Crystal	Space group	Case	Method	Result
BaSrSn2N4	I-4	-	rev-vdW-DF2	electron effective mass 0.25 electron masses
BaMnWO6	P312, no. 149	ε = +2% along [11-20], all other strain components zero	CHGNet 0.3.0 (machine-learned potential)	energy relative to the unstrained cell 2.624 meV/atom; uniaxial stress, positive in tension 2.836 GPa
Mg3Cu6AlGa2	C2/m, no. 12	-	DFT-LDA	theoretical band gap 0.00 eV
ordered Sr0.75Ca0.25S	P4/mmm, no. 123	-	DFT (PBEsol)	elastic Debye temperature 358.7 K